First-principles data

PBEsol on rescaled r²SCAN geometries predicts that one additional H atom incorporated in an amorphous Ni50Zr50 matrix (zero-point energy omitted, average of the model structures) (remark: the same calculation in r2SCAN missed its lab check on diffusion barriers; for H in metallic glasses such barriers are mostly above the measured ones; a learned potential made the glass) has an E_a,perm (per atom, vs. H2 gas) of -0.27 eV.

harmonic transition-state theory on RPBE//rev-vdW-DF2 predicts that the reaction Ni(CH2CHCH2)(Cp)* → Ni(Cp)* + CH2CHCH2* on Ni(111) (remark: the path may rise further; only an estimate, as no saddle converged; the reactant is unbound in this method, so this means little) has a log10(k_1/s⁻¹), forward step, T = 200 °C of 6.7, a log10(k_1/s⁻¹), forward step, T = 300 °C of 7.6 and a log10(k_1/s⁻¹), forward step, T = 400 °C of 8.3.

r²SCAN+rVV10 predicts that rutile TiO2 with 0.9 substitutions per nm² (2 Cl for one O) on its originally clean (110) facet (cell area 1.15 nm²) (remark: a rebuilt layer, which a real surface needn't reach; from a provisional projection; sensitive to the slab's thickness) has a mean ICOHP for Cl-Ti pairs where the added Cl binds to 2 Ti of -2.67 eV and a mean BO(Cl–Ti) by ICOBI, added Cl bonded to 2 Ti of 0.44.

B2GP-PLYP-D3(BJ)//ωB97X-D3(BJ) predicts that the gas-phase dissociation IrCp(CO)2 → IrCp(CO) + CO (remark: not checked against measurements; a ground state's spin is unsure) has a 0 K bond dissociation energy of 3.24 eV.

PBE0-D3(BJ) predicts that gaseous MgCl(hmds) (hmds: bis(trimethylsilyl)amido) has a Mg-Cl bond distance, center to ligand of 2.186 Å, a Mg-N bond distance, center to ligand of 1.913 Å, an IAO charge on the central Mg of 1.62 e and a q_Bader(Mg), central atom of 1.70 e.

ωB97M-V//ωB97X-D3(BJ) predicts that gaseous Mo(O)MeCl (name: chloro(methyl)oxomolybdenum) has a Mo 4d component of the MO hosting the attached electron after geometry relaxation of the anion of 70 %, a Mo 5s component of the MO hosting the attached electron after geometry relaxation of the anion of 23 % and a r.m.s. radius of the attached electron's orbital in the geometry-optimised anion of 1.6 Å.

r²SCAN+rVV10 predicts that NH2 adsorbed on the bare a-InGaZnO4 surface (a = amorphous) (coverage 0.86 × 10¹⁴ cm⁻², molecular state) (remark: not checked against measurements; the gap nearly closes, so it's sensitive to the cell and method; one small patch, and a learned potential made the glass) has a ΔE_ads (negative means binding) of -1.47 eV.

r²SCAN-D4//ωB97X-D3(BJ) predicts that SiCl(SH) → Si(SH) + Cl (gas phase) (remark: not checked against measurements) has a 0 K bond dissociation energy of 4.30 eV.

PBEsol + non-self-consistent spin-orbit coupling on rescaled r²SCAN geometries gives a substrate-free layer, 2.33 nm thick, parallel to the (110) plane of cubic IrAl (Pm-3m, #221) ([1-10] transport, 11 ML slab, 300 K) (remark: not checked against measurements) a conductance per unit width in the ballistic limit (Fermi energy shifted by -0.2 eV) of 8.02 G₀/nm, a conductance per unit width in the ballistic limit (Fermi energy shifted by -0.1 eV) of 7.42 G₀/nm, a conductance per unit width in the ballistic limit (Fermi energy shifted by +0.1 eV) of 7.18 G₀/nm and a conductance per unit width in the ballistic limit (Fermi energy shifted by +0.2 eV) of 8.30 G₀/nm.

scalar-relativistic r²SCAN predicts that an isolated neutral Ar–Ga atom pair (lowest-energy spin-unrestricted solution found) has a ⟨S²⟩ value at R = 1.8 Å of 0.76, a ⟨S²⟩ value at R = 2 Å of 0.76, a ⟨S²⟩ value at R = 2.2 Å of 0.76, a ⟨S²⟩ value at R = 2.4 Å of 0.76, a ⟨S²⟩ value at R = 2.6 Å of 0.76 and a ⟨S²⟩ value at R = 2.8 Å of 0.76.

rev-vdW-DF2//r²SCAN+rVV10 gives the reaction [C5H13O2Si]* + Ru(PhEt)(Et-chd) → [C5H13O2Si]Ru(PhEt)* + Et-chd (Ru(PhEt)(Et-chd) = (1-ethyl-1,4-cyclohexadiene)(ethylbenzene)ruthenium) at a full inhibitor layer of trimethoxy(propyl)silane (bound by Si(nPr)(OMe)3 + H* → SiC5H13O2* + CH4O; 2.8 per nm²) on amorphous SiO2 surface with an OH density of 4.1 nm⁻² (supercell area of 1.45 nm²) (remark: not checked against measurements; from a constrained structure, not a true saddle; one patch of a glass that a learned potential made; the constraint may raise the top; the slab has a lower form; the true top may be higher) an E_TS − E(separated reactants) of 2.42 eV.

r²SCAN + spin-orbit coupling gives orthorhombic CaCd2 (Imma, #74) (r2SCAN-optimized geometry with lattice parameters a < b < c) a G/A (ballistic) across (001) of 0.482 ×10¹⁵ S/m², a G/A (ballistic) across (100) of 0.462 ×10¹⁵ S/m², a G/A (ballistic) across (010) of 0.493 ×10¹⁵ S/m², a G/A (ballistic) across (110) of 0.481 ×10¹⁵ S/m², a G/A (ballistic) across (101) of 0.486 ×10¹⁵ S/m² and a G/A (ballistic) across (011) of 0.501 ×10¹⁵ S/m².